DFT results

palladium at the (10-12)[1-210] symmetric tilt grain boundary in hcp ruthenium (Ru-site substitution at the loosest site, GB area per solute 0.69 nm²) was studied in r²SCAN (remark: this method missed its lab check), where its segregation energy from a substitutional site in bulk Ru (negative if bound) equals -0.33 eV.